Computed values

formula & case & method & remark & initial-state zinc 1s core-electron binding energy minus its mean value in the film without defects [eV] & initial-state ΔBE(Zn 1s) vs. the same atom without the defect [eV] \\
\hline
amorphous InGaZnO4 (a-InGaZnO4) & Zn atom (bonded to 5 O; 3.39 Å from the defect) at an O vacancy (charge +2; the missing O was bonded to 2 Ga and 1 Zn; nearest metals Ga at 2.3 Å, Zn at 2.6 Å, Ga at 3.0 Å, Ga at 3.4 Å and Zn at 3.4 Å) & r2SCAN meta-GGA & not checked against measurements; a learned potential made the glass; without the cell's charged background, about 0.2 eV higher per unit of positive charge; with the core hole its sign may differ & -0.20 & -0.21 \\